Computed values

* Be-doped rutile TiO2 with 1 Be replacing Ti and 1 O vacancy per 16 formula units, most stable of the configurations tested, unstressed, P1 space group: DFT-LDA (remark: not checked against measurements; the rutile cell is partly reconstructed; the rutile cell can't hold a distortion that may lower it) computed VBM–CBM gap 2.02 eV
* interstitial hydrogen close to the interface between pseudomorphic Al0.25Ga0.75N and GaN(0001), 5.0 Å into the Al0.25Ga0.75N from interface 1, the Ga face, (0001), of GaN against Al0.25Ga0.75N, bonded to 1 Ga + 1 N at charge +1, bonded to 1 Al + 2 Ga at charge -1: r2SCAN meta-GGA (remark: one site in one model; the same calculation in HSE06 missed its lab check) +1/-1 trap level above the GaN valence band edge 2.22 eV